Calculated properties

compound & symmetry & theory & result \\
\hline
rhombohedral calcium nickel silicide (Ca3Ni7Si2) & R-3m & r2SCAN & formation energy -0.4 eV/atom \\
NaGdO2 & I41/amd & r2SCAN & hole effective mass mh* in the (001) plane 0.96 m_e \\